Simulation summary

magnesium gallium tantalum nitride Mg2GaTaN4 (space group No. 31) by DFT-r2SCAN -> electron DOS mass mde 2.1 m_0, effective DOS Nc (T = 300 K) 7.7e+19 cm^-3, gap to the next-higher conduction band 0.66 eV, hole eff. mass 2.0 m_0, valence-band density-of-states effective mass 3.0 m_0, Nv at room temperature 1.3e+20 cm^-3
barium manganese oxide Ba8Mn8O23 (space group No. 38) by DFT-HSE06 -> calculated band gap 3.27 eV
iron plutonium fluoride FePuF5 (space group No. 15) by r²SCAN+U -> magnetization M 0.00 μ_B/atom
iron protactinium osmium oxide FePaOsO6 (space group No. 15) by DFT-HSE06 -> calculated direct band gap 2.53 eV
SrYAgS3 (space group Pnma) by DFT-r2SCAN -> electron DOS mass mde 1.5 m_0, effective DOS Nc (T = 300 K) 4.7e+19 cm^-3, gap to the next-higher conduction band 0.00 eV, hole eff. mass 1.1 m_0, valence-band density-of-states effective mass 1.4 m_0, Nv at room temperature 4e+19 cm^-3
Nb5Rh6Au intermetallic (space group No. 71) by DFT-r2SCAN -> density of states at the Fermi energy 0.69 per eV per atom
indium rhodium iridium oxide InRhIrO6 (space group No. 163) by DFT-r2SCAN -> bulk modulus B 178 GPa
Ca2AuGa7 (space group P4mm) by DFT-r2SCAN -> 400–700 nm absorption cross section per volume of a sphere in water in the small-particle limit 11 μm²/μm³, 700–1350 nm absorption cross section per volume of a sphere in water in the small-particle limit 4.6 μm²/μm³
Hf3NbSn2C2 (space group P3m1) by DFT-r2SCAN -> real part of the dielectric constant at a wavelength of 633 nm 2.6, imaginary part of the relative permittivity at 633 nm 16
zirconium molybdenum germanide Zr2Mo3Ge4 (space group No. 14) by DFT-r2SCAN -> resistivity × MFP, worst axis 22.8 ×10⁻¹⁶ Ω m²
Cu9V4O18Cl2 (space group No. 2) by DFT-r2SCAN -> C11 163 GPa, C12 53.6 GPa, C13 42.8 GPa, C22 103 GPa, C23 42.9 GPa, C33 84.3 GPa
yttrium scandium telluride Y2ScTe (space group No. 38) by r²SCAN+rVV10 -> intensity reflection coefficient at 450 nm 38 %, intensity reflection coefficient at 550 nm 53 %, intensity reflection coefficient at 633 nm 56 %, intensity reflection coefficient at 650 nm 55 %
C20H24N2 (space group P-1) by DFT-HSE06 -> calculated band gap 3.57 eV
Sn3SeS3 (space group No. 11) by r²SCAN+rVV10 -> C11 27.6 GPa, C12 22.1 GPa, C13 14.4 GPa, C22 84.4 GPa, C23 13.6 GPa, C33 43.1 GPa
calcium tin selenide Ca3SnSe4 (space group No. 65) by r²SCAN+rVV10 -> V/N 26.3 A^3/atom
NbVGa intermetallic (space group No. 74) by DFT-r2SCAN -> zz component of the Nb electric-field-gradient tensor in its principal axis system -2.15 ×10²¹ V/m², EFG asymmetry parameter η at the Nb site 0.46, absolute value of the nuclear quadrupole coupling constant of niobium 16.7 MHz, highest-frequency Nb NQR line 2.73 MHz, zz component of the V electric-field-gradient tensor in its principal axis system 1.78 ×10²¹ V/m², EFG asymmetry parameter η at the V site 0.19